Calculated properties

formula, symmetry, functional, remark, result
V3FeN, Cmcm, r2SCAN, -, average Bader charge of V 0.97 e; average Bader charge of Fe -1.16 e; average Bader charge of N -1.75 e
C15H11Cl2NO4, P-1, HSE06, -, calculated band gap 2.82 eV
Li4P3, Pnma, r2SCAN, -, P 3p electron count per atom (filled states) 4.1; centroid of the occupied P 3p PDOS (EF = 0) -2.95 eV
Ca5Ag3, P63/mcm, r2SCAN, -, visible light transmittance of a 10 nm film 54 %; width of the hyperbolic region 0.00 eV; mean imaginary part of the interband dielectric function from 800 to 2500 nm 38
GaHf4Se8, R-3m, r2SCAN+rVV10, -, Ga 4s partial density of states at the Fermi level per eV per Ga atom 0.062; Ga 4p partial density of states at the Fermi level per eV per Ga atom 0.021; Hf 5d partial density of states at the Fermi level per eV per Hf atom 0.74; Se 4p partial density of states at the Fermi level per eV per Se atom 0.088
Ag2AuSbTe4, P2/m, r2SCAN+rVV10, -, antimony electric field gradient (Vzz) 1.51 ×10²¹ V/m²; asymmetry parameter of the electric field gradient at Sb 0.39; magnitude of the Sb quadrupole coupling constant 19.8 MHz; position of the highest-frequency peak in the antimony NQR spectrum 5.77 MHz
Hf3Ir5B2, P4/mbm, r2SCAN, -, Hf 5d electron count per atom (filled states) 2.9; centroid of the occupied Hf 5d PDOS (EF = 0) -3.82 eV; Ir 5d electron count per atom (filled states) 7.9; centroid of the occupied Ir 5d PDOS (EF = 0) -3.99 eV; B 2p electron count per atom (filled states) 2.6; centroid of the occupied B 2p PDOS (EF = 0) -5.50 eV
ScCuGe2, Cmcm, r2SCAN, -, reflectance at a wavelength of 450 nm 56 %; reflectance at a wavelength of 550 nm 61 %; reflectance at a wavelength of 633 nm 61 %; reflectance at a wavelength of 650 nm 61 %
BaCr2S3, Cmcm, r2SCAN, -, Ba 5d partial density of states at the Fermi level per eV per Ba atom 0.030; Cr 3d partial density of states at the Fermi level per eV per Cr atom 0.43; S 3p partial density of states at the Fermi level per eV per S atom 0.11
ScGeSi, Cmcm, r2SCAN, "metallic, and in good metals electrons carry most of the heat", B/G 1.33; longitudinal sound velocity vL 6.28 km s⁻¹; transverse speed of sound 3.85 km s⁻¹; mean acoustic wave velocity 4.25 km s⁻¹; Debye temperature 486 K; minimal lattice thermal conductivity (k_min) 1.1 W/(m·K)
Sc2CuZn3, Pmm2, r2SCAN, -, copper electric field gradient (Vzz) 6.83 ×10²¹ V/m²; asymmetry parameter of the electric field gradient at Cu 0.01; magnitude of the Cu quadrupole coupling constant 36.3 MHz; position of the highest-frequency peak in the copper NQR spectrum 18.2 MHz
C12H8Br2N2O2, P21/c, r2SCAN+rVV10, -, hull distance 491 meV/atom; crystal binding energy relative to isolated atoms 4.92 eV atom⁻¹; theoretical density 2.10 g/cm^3
K3NaU2S6, C2/m, r2SCAN+rVV10, -, U 6d partial density of states at the Fermi level per eV per U atom 0.053; U 5f partial density of states at the Fermi level per eV per U atom 0.76; S 3p partial density of states at the Fermi level per eV per S atom 0.032
CaPdF4, I4/mcm, r2SCAN, -, CBM effective mass 2.10 m₀
Cs3NaPu2Cl9, P-3m1, r2SCAN+U, -, Cs 5p electron count per atom (filled states) 6.0; centroid of the occupied Cs 5p PDOS (EF = 0) -10.37 eV; Pu 6d electron count per atom (filled states) 1.3; centroid of the occupied Pu 6d PDOS (EF = 0) -5.76 eV; Pu 5f electron count per atom (filled states) 5.6; centroid of the occupied Pu 5f PDOS (EF = 0) -1.45 eV
Ti2MoCo, Fm-3m, r2SCAN, -, Weiss temperature θW -3.5 K
Cu3Au-type MgPt3, -, r2SCAN, -, nearest-neighbour Mg–Pt distance 2.78 Å
NiPdAu2, P4/mmm, r2SCAN, -, nearest-neighbour Ni–Au distance 2.64 Å; nearest-neighbour Pd–Au distance 2.82 Å
Y6SiTe3S2, C2/m, r2SCAN+rVV10, -, ωp 3.45 eV; √⟨v_F²⟩ 5.58 ×10⁵ m/s; ρλ 23.9 ×10⁻¹⁶ Ω m²; smallest principal plasma frequency 2.27 eV; largest intraband plasma frequency 3.96 eV; resistivity scaling figure of merit ρλ for the best axis 18.2 ×10⁻¹⁶ Ω m²
CsRb2AlAs2, Ibam, r2SCAN + SOC, -, spin-splitting energy ΔE (VB) 0.00 meV; coefficient α of the SOC-induced valence-band spin splitting 0.00 eV Å; conduction-electron spin splitting 0.00 meV; spin-splitting strength α in the conduction band 0.00 eV Å
Ra2BiScO6, Fm-3m, r2SCAN, -, average Bader charge of Ra 1.62 e; average Bader charge of Bi 2.57 e; average Bader charge of Sc 2.10 e; average Bader charge of O -1.32 e
MgSn, C2/m, r2SCAN, -, reflectance at a wavelength of 450 nm 74 %; reflectance at a wavelength of 550 nm 66 %; reflectance at a wavelength of 633 nm 65 %; reflectance at a wavelength of 650 nm 65 %
Hf3Pd2Si4, C2/m, r2SCAN, -, DOS at the Fermi level 0.35 per eV per atom
Cs2AgSb, Cmcm, r2SCAN+rVV10, -, hull distance 0.0 meV/atom; crystal binding energy relative to isolated atoms 2.38 eV atom⁻¹; theoretical density 5.04 g/cm^3; ΔHf (incl. SOC) -0.504 eV atom⁻¹